| crystal | symmetry | case | functional | remark | result |
|---|---|---|---|---|---|
| Si(100)-(2×1), with one H on each dimer atom | - | band of the antisymmetric C-H stretch of CH3 bonded to C (the higher in wavenumber of 2 such; 4 modes per cell) at the reacting site after the step Si-H* + Ir(acac)3 → Si-Ir(acac)2* + Hacac, 1.2 nm² cell | r2SCAN+rVV10 | not checked against measurements; the product may have lower forms | out-of-plane IR intensity per cell 2.9 km/mol |
| zinc-blende InP | F-43m | Sc on In's site, in its lowest form at each charge | DD-r2SCAN | - | principal value of the isotropic elastic dipole tensor, P, for q = 0 (positive = expansive) 0.6 eV |
| bare Al(111) | - | band of the Al-Si stretch of Si bonded to Al and three C (mixed with the motion of the slab's own bonds; 2 modes per cell) at the reacting site before the step SiMe3* → SiMe2* + Me* (earlier: SiMe3(NMe2) dissociates at its bond to NMe2), 1.1 nm² cell | PBEsol | such values missed their lab check in r2SCAN+rVV10 | intensity-weighted band centre (harmonic) 349 cm-1 |
| layered hexagonal (held flat) AlN with Mg on 12.5% of the cation sites and Zr on 12.5% of the cation sites, with the dopants filling adjacent basal planes in turn | - | stress-free, Al36Mg6Zr6N48 cell | r2SCAN+rVV10 | - | volume per cation 21.27 Å3; unit-cell c/a ratio 1.233 |
| gas-phase dissociative ionization e⁻ + GeCl2(NMe2) → GeCl2 + NMe2⁺ (rearranged) + 2 e⁻ | - | - | B2GP-PLYP-D3(BJ)//ωB97X-D3(BJ) | not checked against measurements | thermochemical reaction threshold ΔE(0 K) 7.04 eV |
| indium zinc oxide (amorphous, 1 In per 2 Zn) | - | Zn atom (bonded to 4 O at 1.88 to 2.11 Å), defect-free, quenched sample 3 | LAK on r2SCAN geometries | such values missed their lab check; a learned potential made the glass | nuclear quadrupole coupling constant C_Q of ⁶⁷Zn -26.6 MHz |
| w-aluminum nitride | - | vacancy on the Al sublattice paired with Hf replacing Al, charge +1, spin 3/2, about Cs symmetry, nucleus: Al with 4 N at 1.87 to 1.88 Å, 1.88 Å from the atom with the most spin, mean of 2 alike | PBEsol on HSE06 geometries | the ground state is unsure | quadrupole coupling constant CQ(²⁷Al) 2.83 MHz; spin density integrated over the atom's Voronoi cell 0.002 electrons |
| perovskite cell of 8 BaZrO3 units with co-substitution of 1 Ba by Na and 1 O by F | - | lowest arrangement found, stress-free, space group Amm2, pseudocubic axes a ≤ b ≤ c | LDA | the same calculation in r2SCAN+rVV10 missed its lab check; its symmetry isn't settled | soft-mode frequency ωs in the a direction 13 cm-1; soft-mode frequency along the b axis 13 cm-1; soft-mode frequency along the c axis 72 cm-1; Δε_soft/ε_ion along a 0.77; soft-mode dielectric strength normalised to the sum over all polar phonons (E ∥ b) 0.77; relative weight of the soft mode in the phonon part of the permittivity (E ∥ c) 0.16 |
| Ta(NMe2)5 adsorbed on fluorinated rutile SnO2(110), with 4.7 terminal F and 4.7 bridging F per nm² | - | coverage 0.78 per nm², intact | rev-vdW-DF2//r2SCAN+rVV10 | not checked against measurements; its spin isn't that in which it was relaxed; the gap nearly closes, so it's sensitive to the cell and method; depends on the slab's thickness | adsorption energy (negative if bound) -2.34 eV |
| CH3C(C)NC(CH2)NC(CH2)CH2 adsorbed on Al/Cu-terminated η2-CuAl(001) (axes b < c < a) | - | - | rev-vdW-DF2 | - | nearest-neighbour C_ads–Al_surf distance 1.91 Å; nearest-neighbour C_ads–Cu_surf distance 2.15 Å; nearest-neighbour N_ads–Al_surf distance 1.96 Å; longest C-C bond length in the adsorbate 1.50 Å; longest C-N bond length in the adsorbate 1.41 Å |
| an adlayer of iPr-amd on Al-terminated Ni2Al3(10-11) | - | 1.93 nm² cell, iPr-amd: N,N'-diisopropylacetamidinate | optB88-vdW//rev-vdW-DF2 | not checked against measurements; a forced packing, past saturation | average formation energy ΔE_form per adsorbed species at 2.6 adsorbates/nm², with gaseous CH4, NH3 and H2 as references 5.55 eV |
| the aqueous cleavage of the Sn-O bond of Sn(CH3)2(OH)-OSn(OH)2CH3 (a cluster model of a tin-oxo resist) by F⁻ | - | 3 further explicit waters, etchant at 1 mol/L, a path on which the metal first binds the new group | LC-ωPBE-D3(BJ)/SMD//B3LYP-D4 | this method missed its lab check; no saddle was found, so a constrained structure stands in for it; includes the metal's uptake of water; the metal may hold too few waters; forms with a further bridge, which can be much lower, were left out | ΔG‡(TS2) with respect to the separated reactants for Sn–O bond scission at 25 °C 26.5 kJ/mol |
| α-quartz germanium oxide | - | N replacing O paired with Hf replacing Ge, charge +1, spin 1, about C1 symmetry, nucleus: Hf with 4 O at 1.90 to 2.27 Å and 1 N at 2.35 Å, part of the defect, 2.35 Å from the atom with the most spin | r2SCAN on HSE06 geometries | the isotropic part lacks core polarization | isotropic component of the ¹⁷⁷Hf hyperfine tensor -17.4 MHz; ¹⁷⁷Hf anisotropic hyperfine parameter b (A∥ = a + 2b) -0.44 MHz |
| vacancy on the C site near the interface of SiO2 on the polar faces of 4H-polytype SiC, model 3 | - | 0.7 Å into the 4H-SiC from interface 2, the C face, (000-1), of 4H-SiC against SiO2, at a site bonded to 4 Si, Fermi level at the VBM of 4H-SiC, against graphite | HSE06 | one site in one model; the defect moves or rebonds away from this site; not converged with the cell's size; not checked against measurements | formation energy of the defect with charge q = +2 -0.02 eV |
| monoclinic zirconium oxide | - | Y replacing Zr paired with Ta replacing Zr, charge +1, spin 1/2, about C1 symmetry, nucleus: O with 3 Zr at 2.03 to 2.18 Å, 2.77 Å from the atom with the most spin | r2SCAN on HSE06 geometries | - | ¹⁷O CQ -1.49 MHz; spin density integrated over the atom's Voronoi cell 0.075 electrons |
| GaN(11-20) (clean surface) | - | reaction AsH3(g) → AsH2* + H* (dissociative adsorption; AsH2 goes to the Ga atom and H to the N atom) at two bonded surface atoms (bare Ga and bare N), 1.14 nm² cell | transition-state theory on r2SCAN+rVV10 | this method missed its lab check on barriers; a higher saddle may lie on the way | log10 of the number of barrier crossings per second per free site from the gas at 1 Torr and 700 °C 1.6; log10 of the number of barrier crossings per second per free site from the gas at 1 Torr and 900 °C 1.9; log10 of the number of barrier crossings per second per free site from the gas at 1 Torr and 1100 °C 2.2; log10 surface reaction rate constant (s⁻¹, from the adsorbed state, 700 °C) 7.8; log10 surface reaction rate constant (s⁻¹, from the adsorbed state, 900 °C) 8.7; log10 surface reaction rate constant (s⁻¹, from the adsorbed state, 1100 °C) 9.3 |
| zinc-blende ZnTe | - | Sb replacing Zn, net spin 0 μB at charge +1 and 1 μB at charge 0 | HSE06 | one vibration describes it poorly; such barriers missed their lab check, and real ones can be far lower | activation barrier for capture of an electron at charge +1, Marcus model 0.01 eV |
| amorphous HfO2 with 6.7 OH per nm² | - | band of the O-H stretch of hydrogen-bonded OH bonded to two Hf (one mode per cell) at the reacting site after the step O-H* + SiMe3(NMe2) → O-SiMe3* + HNMe2, 1.2 nm² cell | r2SCAN+rVV10 | such values missed their lab check in r2SCAN+rVV10; one small patch, and a learned potential made the glass; the product may have lower forms | harmonic normal-mode frequency 3449 cm-1; harmonic vibrational frequency upon H-to-D isotopic substitution 2513 cm-1 |
| cubic indium sesquioxide | - | Sn replacing In paired with N replacing O, charge +1, spin 1/2, on the In site with 6 O at a mean 2.18 Å, about C1 symmetry, nucleus: O with 4 In at 2.16 to 2.23 Å, 2.81 Å from the atom with the most spin | r2SCAN on HSE06 geometries | in a test radical the isotropic part was over 25% off the all-electron value | ¹⁷O A_iso -14.4 MHz; ¹⁷O dipolar hyperfine coupling T (A∥ = a_iso + 2T) -9.75 MHz |
| A-lanthanum(III) oxide | - | Sr replacing La paired with Al replacing La, charge 0, spin 1/2, about C1 symmetry, nucleus: La with 7 O at 2.33 to 2.70 Å, 2.63 Å from the atom with the most spin | DD-PBE0 on HSE06 geometries | a lower, rearranged state exists; the isotropic part lacks core polarization | ¹³⁹La Fermi contact hyperfine coupling 7.33 MHz; ¹³⁹La dipolar hyperfine term A_dip (A∥ = A_iso + 2A_dip) 27.0 MHz |
| 3C-silicon carbide | F-43m, no. 216 | Co replacing Si, 3C polytype, charge 0, spin 1/2, about Cs symmetry, nucleus: C with 3 Si at 1.86 to 1.90 Å and 1 Co at 1.93 Å, 1.93 Å from the atom with the most spin | r2SCAN on HSE06 geometries | - | spin density integrated over the atom's Voronoi cell -0.009 electrons |
| 0.781 at.% V-substituted Ge (Fd-3m, impurity density 3.4×10²⁰ cm⁻³) | - | periodic array of neutral dopants, at the undoped r2SCAN lattice, no spin-orbit coupling, conduction band edge taken at L | r²SCAN | the same calculation in HSE06 missed its lab check; the band edge that is followed isn't the host's outermost in this method | theoretical shift in bandgap energy from the undoped to the doped crystal (host-like band edges) 0.090 eV |
| initially bare ZrN(100), after adsorbing 14.3 S per nm² | - | 0.84 nm² cell | r2SCAN+rVV10 | a rebuilt layer, which a real surface needn't reach; from a provisional projection; its electronic state is in doubt; the slab may be too thin | ⟨ICOHP⟩ of intact Zr–N back bonds before modification (lifted surface Zr bearing 4 added S) -3.58 eV; post-modification average ICOHP of the intact back-bonds to N from a raised surface Zr coordinated to 4 added S -5.02 eV |
| the reaction CH3CH(CH3)OH* → CH3CH(CH3)O* + H* on Mo(110) precovered with 1.1 PhMe per nm² | - | 1.75 nm² cell | harmonic transition-state theory on rev-vdW-DF2 | this method missed its lab check on clean surfaces' barriers; may be too fast, as any rise to the separated fragments isn't counted | log10 of the forward rate constant in s⁻¹ at 200 °C 11.9; log10 of the forward rate constant in s⁻¹ at 300 °C 12.1; log10 of the forward rate constant in s⁻¹ at 400 °C 12.2 |